Computed values

At the TASK level, interstitial H near the interface of orthorhombic Hf0.5Zr0.5O2(100) on amorphous SiO2 (4.1 Å into the orthorhombic Hf0.5Zr0.5O2 from interface 2, bonded to 1 O at charge +1, bonded to 1 Hf + 2 Zr at charge -1) (remark: one site in one model; one charge is only metastable; the H stays a proton, with its electrons on the stack's own atoms; its depth differs with its charge; the same calculation in HSE06 missed its lab check) shows an ε(+1/0) − E_VBM (orthorhombic Hf₀.₅Zr₀.₅O₂) of 5.49 eV.